Computed values

Formula  Space group  Method  net magnetization [T]  Spin polarisation P(E_F) [%]
Co5Ni6Ir  Immm  r2SCAN  1.30  -50
NpRh3Zn2  P-3m1  r2SCAN  0.40  54
HfNbRu2  P4/mmm  r2SCAN  0.049  35
V6CoAs  Pm-3  r2SCAN  0.26  38